At the RPA+rSE@PBEsol//r2SCAN+rVV10 level, NH3 on the unhydroxylated, clean rutile SnO2(110) slab (coverage 0.78 per nm², intact) (remark: depends on the slab's thickness) shows an adsorbate binding energy Eb (more negative = stronger binding) of -1.76 eV.
At the rev-vdW-DF2//r2SCAN+rVV10 level, CO adsorbed on amorphous Si3N4 with 4.3 NH2 and 4.3 NH per nm² (coverage 0.86 per nm², intact) (remark: not checked against measurements; one small patch, and a learned potential made the glass; the surface is metastable, as it has a lower form; at best metastable, as a reacted form is lower in r2SCAN+rVV10) shows an adsorbate binding energy Eb (more negative = stronger binding) of -0.22 eV.
According to r2SCAN+rVV10, GeH4 adsorbed on Mo(110), with half a layer of O in threefold hollows (2×1) (coverage 0.89 per nm², intact) (remark: not checked against measurements; at best metastable, as a reacted form is lower in r2SCAN+rVV10) has an adsorbate binding energy Eb (more negative = stronger binding) of -0.48 eV.
According to HSE06-D3//r2SCAN+rVV10, SiCl4 adsorbed on Si0.5Ge0.5(100)-(2×1), with one H on each dimer atom (coverage 0.82 per nm², intact) (remark: not checked against measurements; one random arrangement of the alloy) has an adsorbate binding energy Eb (more negative = stronger binding) of -0.49 eV.
At the rev-vdW-DF2 level, bis(N,N'-diisopropylacetamidinato)cobalt adsorbed on bare Cu(111) (coverage 0.67 per nm², intact) (remark: the same calculation in r2SCAN+rVV10 missed its lab check; partly dissociated, with a bond stretched by over 18%) shows an adsorbate binding energy Eb (more negative = stronger binding) of -1.55 eV.
At the r2SCAN+rVV10 level, AlEt3 adsorbed on TiN(111), with a full layer of O in the places of the next N, and H on one O in three (coverage 1.08 per nm², intact) (remark: not checked against measurements; an idealized termination; counts from the monomer, though the vapour can be largely dimers) shows an adsorbate binding energy Eb (more negative = stronger binding) of -1.79 eV.
According to optB88-vdW//rev-vdW-DF2, adsorbed CH3 on W(110) (remark: the same calculation in rev-vdW-DF2 missed its lab check) has an adsorption energy ΔE_ads (exothermic negative) of -2.58 eV and a formation energy w.r.t. CH4(g) + H2(g) of -0.16 eV.
According to optB88-vdW//rev-vdW-DF2, cyclo[CH(CH3)CH2CH2CH2CH2] adsorbed on Si-terminated ZrSi2(021) (axes c < a < b) (remark: the same calculation in rev-vdW-DF2 missed its lab check) has an adsorption energy ΔE_ads (exothermic negative) of -0.61 eV and a formation energy w.r.t. CH4(g) + H2(g) of 3.42 eV.
According to ωB97M-V//r2SCAN+rVV10, Ga(acac)3 precursor on hydroxylated α-Al2O3(0001) (bridging OH density 15.3 per nm²) (coverage 0.73 per nm², intact) (remark: not checked against measurements) has an adsorbate binding energy Eb (more negative = stronger binding) of -1.20 eV.
At the RPBE level, MeNH2 adsorbed on bare NiSi(010), in the setting Pnma, whose b is the shortest axis (coverage 0.89 per nm², intact) (remark: not checked against measurements; the thin slab distorts; the surface is metastable, as it has a lower form) shows an adsorbate binding energy Eb (more negative = stronger binding) of -0.85 eV.
According to ωB97M-V//r2SCAN+rVV10, SiH3(NiPr2) adsorption on Ge(100)-2×1 with a single Cl on each atom of every dimer (coverage 0.78 per nm², intact) (remark: not checked against measurements; at best metastable, as a reacted form is lower in r2SCAN+rVV10) has an adsorbate binding energy Eb (more negative = stronger binding) of -0.47 eV.
According to RPA@PBEsol//r2SCAN+rVV10, pyridine adsorbed on Ru(0001), with a full layer of H in fcc hollows (coverage 0.99 per nm², intact) (remark: not checked against measurements) has an adsorbate binding energy Eb (more negative = stronger binding) of -0.41 eV.